Crystal, Case, Functional, Remark, Bader charge of Y (ground state) [e], "Bader charge of Y (with the core hole, counting its charge) [e]"
uncovered (111) face of Y2O3 in its bixbyite form, "surface Y atom (bonded to 5 O, and to O of the adsorbate; 1.0 Å below the adsorbate-free surface's top heavy atom) beside reacted MoO2Cl2 (split into ClMoO2 (on O and Y) and Cl (on Y)), coverage 0.52 × 10¹⁴ cm⁻²", r2SCAN on r2SCAN+rVV10 geometries, other products may be lower, 2.20, 2.51